Calculated properties

## Sr4AlNbO8 (P21/c)
G0W0@r2SCAN results
calculated E_g^dir (G0W0, no excitonic effects): 5.52 eV

## BaF6Te (P-1, no. 2), gap: G0W0
G0W0@r2SCAN results
calculated E_g^dir (G0W0, no excitonic effects): 7.40 eV

## Er3F15INa2O3Rb5 (P3m1, no. 156), gap: G0W0
G0W0@r2SCAN results
remark: 4f levels left out
calculated E_g^dir (G0W0, no excitonic effects): 8.30 eV

## In2O7P2 (P2_1/c, no. 14)
G0W0@r2SCAN results
calculated E_g^dir (G0W0, no excitonic effects): 6.37 eV

## Cs3F6Sb (R3, no. 146), gap: G0W0
G0W0@r2SCAN results
calculated E_g^dir (G0W0, no excitonic effects): 7.79 eV

## Ca7Cl28Ge4 (P-1, no. 2), gap: G0W0
G0W0@r2SCAN results
calculated E_g^dir (G0W0, no excitonic effects): 6.89 eV

## Sr7Y2O10 (R-3m), gap: G0W0
G0W0@r2SCAN results
calculated E_g^dir (G0W0, no excitonic effects): 5.86 eV

## N3NaSi2 (Cmc2_1, no. 36), gap: G0W0
G0W0@r2SCAN results
calculated E_g^dir (G0W0, no excitonic effects): 6.69 eV